We ran DFT-PBEsol on cubic TaCo$_2$In in Fm-3m and found that its lowest q = 0 optical phonon frequency ν$_{opt}$ (minus sign if imaginary) is 158.7 cm^-1.